Computed values

[PBEsol] Mo substituting for Al at the Σ3 (112)[1-10] symmetric tilt grain boundary in RhAl with the CsCl structure, one solute atom per 0.87 nm² (remark: not checked against measurements): energy of the solute at its most stable segregation site minus that on a substitutional site in bulk RhAl = -0.66 eV